Computed values

compound & space group & system & method & energy of substitution [eV] \\
\hline
Ag₂Cu & P3m1, #156 & Pd replacing Ag (site 6 of 6), substituted fraction x = 1/24 & SevenNet-0 (machine-learned potential) & -0.40 \\
MgAg₂SnSe₄ & I-4, #82 & Pb replacing Sn, substituted fraction x = 1/4 & PBEsol & 0.79 \\